When TaTiW4Mo2 (P-4m2) is calculated with r2SCAN+D3(BJ), the formation energy from the elements is -0.11 eV per atom.

When Ga2CuLa (R-3m, #166) is calculated with RPA@r2SCAN, the formation energy from the elements is -0.50 eV per atom.

We ran DFT-HSE06 on AlZnAsTe (R3m, #160) and found that its formation energy from the elements is -0.57 eV per atom.

When BeCd2SeTe2 (Imm2, #44) is calculated with revTPSS (remark: doubtful: it includes the strain energy of another functional's geometry), the formation energy from the elements is -0.37 eV per atom.

We ran DFT-r2SCAN on potassium tribromide (KBr3) (R-3m, #166) and found that its formation energy from the elements is -1.12 eV per atom.

When Sc3GaO (Pm-3m) is calculated with DFT-r2SCAN, the formation energy from the elements is -1.66 eV per atom.

When VNi (Pm-3m, #221) is calculated with PET-OMat-S (machine-learned potential), the formation energy from the elements is 0.01 eV per atom.

We ran PET-OMat-S (machine-learned potential) on Bi4PtPd3La4 (P-43m, #215) and found that its formation energy from the elements is -0.98 eV per atom.

We ran PET-OMat-S (machine-learned potential) on Nb3TaAsP3 (Pmm2, #25) and found that its formation energy from the elements is -0.88 eV per atom.

We ran DFT-PBEsol on AlIn4PSb4 (I-4m2, #119) and found that its formation energy from the elements is -0.08 eV per atom.

We ran SCAN on HfBi2CaO6 (R3, #146) (remark: doubtful: it includes the strain energy of another functional's geometry) and found that its formation energy from the elements is -2.44 eV per atom.

We ran DFT-r2SCAN on Mg2Be2SeTe3 (P-4m2, #115) and found that its formation energy from the elements is -0.76 eV per atom.

When SnC5Si2 (Amm2, #38) is calculated with DFT-PBEsol, the formation energy from the elements is 1.01 eV per atom.

When MoNbAl2 (P4/mmm) is calculated with OFR2, the formation energy from the elements is -0.21 eV per atom.

We ran r2SCAN+D4 on InLaF6 (Fm-3m, #225) and found that its formation energy from the elements is -3.57 eV per atom.

When Mn2Mg2S3Se (R3m, #160) is calculated with r2SCAN+rVV10 (remark: not the ground state), the formation energy from the elements is -1.34 eV per atom.

We ran vdW-DF2 on 2H-tantalum(IV) telluride and found that its formation energy from the elements is -0.22 eV per atom.

When SnCa4As7 (Cm, #8) is calculated with DFT-PBEsol, the formation energy from the elements is -0.73 eV per atom.

We ran WC on NaSr2AsO (P4/mmm) and found that its formation energy from the elements is -1.73 eV per atom.

When AlCr (Cmcm, #63) is calculated with PET-OMat-S (machine-learned potential), the formation energy from the elements is 0.08 eV per atom.

We ran DFT-HSE06 on GaCd2AgTe4 (Pmn21, #31) and found that its formation energy from the elements is -0.50 eV per atom.

We ran vdW-DF3-opt1 on VPd (P4/mmm) and found that its formation energy from the elements is -0.21 eV per atom.

When HfPtS3Te (P3m1) is calculated with rVV10, the formation energy from the elements is -0.99 eV per atom.

We ran DFT-HSE06 on Ga3InP2As2 (Cm, #8) and found that its formation energy from the elements is -0.44 eV per atom.